First-principles data

Compound, Symmetry, Case, Method, Remark, Conduction band minimum below the vacuum level [eV], measured
Tl₂ZrF₆(101̄0), P3̄m1, 10.5 Å slab, vdW-DF3-opt2, -, 2.44, -
KYO₂(112̄0), P6₃/mmc, 8.6 Å slab, HSE, -, 0.81, -
Tl₃ClBr₂(001), Immm, 13.7 Å slab, r2SCAN+rVV10, -, 2.69, -
Sr₂CuGaO₃S(100), P4/nmm, 7.7 Å slab, r2SCAN+D4, -, 2.95, -
WMoSSe₃, Pmc2₁, "atomically thin sheet, 3 monolayers", HSE12+SOC, doubtful, 4.35, -
monoclinic hafnium oxide(110), P2₁/c, 7.2 Å slab, r2SCAN+D3(BJ), -, 1.77, HfO2 (phase not stated): electron affinity = 2.7 eV
Y₃CuO₆(110), P1̄, 8.6 Å slab, GGA-PBEsol, -, 4.78, -
Cd₃Zn₂SSe₄(112̄0), R3m, 6.2 Å slab, optPBE-vdW, -, 4.31, -
Li₄UO₅(110), I4/m, 14.2 Å slab, r2SCAN+SOC, -, 3.36, -
Sr₂ZnNAs(010), P2₁/m, 4.0 Å slab, r²SCAN, -, 1.94, -
TiPtSe₄, C2/m, "atomically thin sheet, 2 monolayers", HSE06+D3, -, 4.69, -
Sr₃BeN₂O(110), P4/mmm, 10.6 Å slab, r2SCAN+rVV10, -, 1.70, -
InGaNAs(010), Cm, 3.7 Å slab, GGA-PBEsol, -, 3.75, -
CdIn₄P₄Se(112̄0), R3m, 4.2 Å slab, HSE12, -, 3.26, -
Pb₂SeTe(110), P2/m, 3.8 Å slab, r²SCAN, -, 3.68, -
diindium pentatelluride(II), C2/c, "atomically thin sheet, 3 monolayers", r2SCAN+D3(BJ), -, 4.00, -
hafnium disulfide(001), Fd3̄m, 12.8 Å slab, GGA-PBEsol, -, 5.31, -
RbHgBiBr6, P312, "(11-20) surface, 11.0 Å film", HSEsol, -, 3.64, -
MgPbSe₂(112̄0), R3m, 6.0 Å slab, r²SCAN, -, 3.27, -
PdZnF₆(112̄0), R3̄, 10.0 Å slab, r2SCAN+D3(BJ), -, 7.70, -
Cs₂NH₅(010), Cm, 4.4 Å slab, HSE, -, 0.50, -
YScCSe(112̄0), P6₃mc, 5.4 Å slab, r²SCAN, -, 3.23, -
In₄GaP₄Sb(010), Imm2, 6.3 Å slab, HISS+SOC, -, 4.68, -
BeTl₂GeTe₄(001), I4̄2m, 13.1 Å slab, HSE, -, 4.29, -